First-principles data

With HSE06-D3(BJ)//r²SCAN+rVV10, we obtain for the reaction O-H* + BCl3 + NMe3 → O-BCl2* + NMe3·HCl (first ligand exchange) on (101)-oriented alpha-cristobalite SiO₂ with a silanol number of 4.9 OH/nm2 (all single silanols) (1.63 nm² cell) (remark: r2SCAN+rVV10 missed its lab check on barriers; a higher saddle may lie on the way; other bonds change too) a ΔE‡ relative to the adsorbed reactants of 0.85 eV, a transition-state energy relative to the separated reactants of -1.29 eV, an E_a,rev from an intermediate of 1.62 eV and an overall E_a (max. rise from any state to a later state, incl. desorption) of 1.53 eV.